Crystal	Space group	System	Functional	Remark	Formation energy [eV per atom]
ZrN2O6F2	P-3m1	-	SevenNet-0+D3(BJ) (machine-learned potential)	-	-1.1
TiNi5	Cmmm	-	PET-OMat-S (machine-learned potential)	-	-0.3
Cd₂CuC₁₀N₄O₈H₁₄Cl₄	P-1, #2	-	r2SCAN	-	-0.7
VRb₂FrTe₄	I-42m, #121	-	LAK	doubtful: it includes the strain energy of another functional's geometry	-0.8
Bi₂Ca₂Sr₂Se	I4/mmm, #139	-	r2SCAN+rVV10	-	-1.4
Li3AgSc8Ni4	I4/mmm	-	PBEsol	-	-0.2
Ni₃PtS₆	R-3, #148	R-3 ordering, 12% unlike pairs	SOGGA	doubtful: it includes the strain energy of another functional's geometry	-0.4
PdNbTa	P4/nmm, #129	-	MS-B86bl	-	-0.3
Cu₃LaP₂	P-3m1, #164	-	vdW-DF	doubtful: it includes the strain energy of another functional's geometry	-0.5
hexagonal CsVCl3	P63/mmc	-	r2SCAN	-	-2.0
Ti3TaMg2C2	P3m1	-	PBEsol	-	-0.5
NiSr₂O₂Cl₂	I4/mmm, #139	ferromagnetic configuration	PBEsol	-	-2.2
RuCoAg2Al6	P3m1	-	SevenNet-0 (machine-learned potential)	-	-0.3
ReAg₂F₆	P-3m1, #164	-	OFR2	doubtful: it includes the strain energy of another functional's geometry	-1.5
BiInS₂	C2/m, #12	-	PBEsol	-	-0.4
ordered SrSe₀.₂₅Te₀.₇₅	Cmmm, #65	-	PET-MAD-S 1.6 (machine-learned potential)	-	-2.1
ZnAuAgGeTe₄	I-4, #82	-	PBEsol	-	-0.1
ordered Ta₀.₂₅Nb₀.₇₅Au₂	Immm, #71	-	HSE06	doubtful: it includes the strain energy of another functional's geometry	-0.1
C₆H₈As₂	P2₁/c, #14	-	r2SCAN+D3(BJ)	-	0.1
zinc cyanamide	R-3m, #166	-	RPA@r2SCAN	-	0.0
PbTi₃	I4/mmm, #139	-	LAK	doubtful: it includes the strain energy of another functional's geometry	0.0
ordered Mg₀.₆Hg₀.₄Se	I-4m2, #119	-	LDA	doubtful: it includes the strain energy of another functional's geometry	-0.8
KHBr₂	I4/mcm, #140	-	r2SCAN	-	-1.2
Ti₂WGe₃	Amm2, #38	-	PET-OMat-S (machine-learned potential)	-	-0.2
YMnCoGe2	I-4m2	-	PBEsol	-	-0.6
In₂Cu₂NiAuHf₂	P-4m2, #115	-	SevenNet-l3i5 (machine-learned potential)	-	-0.3
ordered InP₀.₂₅As₀.₂₅Sb₀.₅	I-42m, #121	-	PBEsol	-	-0.1
ordered Hf₀.₅Ti₁.₅SiC₃	P3m1, #156	-	HSE06	doubtful: it includes the strain energy of another functional's geometry	-0.2
SrSi₄O₉	P-6c2, #188	-	PBEsol	-	-3.0
ordered In₀.₂₅Al₀.₁₂₅Ga₀.₆₂₅P₀.₇₅As₀.₂₅	Pm, #6	-	PET-MAD-S 1.6 (machine-learned potential)	-	-0.5
LaSeO	Cmce, #64	-	MACE-MPA-0 (machine-learned potential)	-	-2.7
ordered Y₃Sc₀.₅Al₀.₅N₄	P2/m, #10	-	WC	doubtful: it includes the strain energy of another functional's geometry	-2.0